Computed values

h-boron nitride, substitutional Cl impurity at the N site
functional: r²SCAN+rVV10
net atomic charge of Cl from Bader analysis, defect charge state +2: -0.77 e
net atomic charge of Cl from Bader analysis, defect charge state +1: -0.77 e
net atomic charge of Cl from Bader analysis, defect charge state 0: -0.73 e
net atomic charge of Cl from Bader analysis, defect charge state -2: -0.74 e